DFT-PBEsol gives Cd2CsMg2P3 in P4mm a compression modulus of 33 GPa.
DFT-PBEsol gives BCoLuN in P4/nmm a compression modulus of 221 GPa.
DFT-PBEsol predicts that CoPt in P4/nmm has a compression modulus of 259 GPa.
DFT-HSE06 predicts that GaPt2Zr in P63/mmc has a compression modulus of 194 GPa.
EAM (force field) predicts that AgAl7 in Pmmm has a compression modulus of 86 GPa.
PET-OMat-S (machine-learned potential) gives Nb6CN5 in R32 a compression modulus of 302 GPa.
DFT-PBEsol predicts that In2Al4As3PSb2 in C2 has a compression modulus of 62 GPa.
MACE-MPA-0 (machine-learned potential) predicts that CdSe2Te2Zn3 in Amm2 has a compression modulus of 46 GPa.